Within r2SCAN meta-GGA, a neutral gold vacancy (V_Au) in Au2Ag5Al [Pbam, #55] (32-atom cell, from the pure elements) is found to have a defect formation energy of 1.1 eV.
PdNi4 [I4/mmm, #139] was studied in PET-OMat-S (machine-learned potential), where its elastic constant C44 equals 116.0 GPa, its Poisson's ratio (Hill average) equals 0.319, its longitudinal speed of sound in a polycrystal equals 5.575 km/s, its transverse speed of sound in a polycrystal equals 2.876 km/s and its elastic Debye temperature equals 421.6 K.
Within HSE06 hybrid DFT, a thin film exposing the (001) face of cobalt diselenide (about 10 Å thick) is found to have a density of states within about 0.2 eV of the Fermi level of 0.498 states/eV per atom.
Within HSE06 hybrid DFT, Ni2SnS4 [Fd-3m, #227] is found to have a volume of 18 Å³ per atom.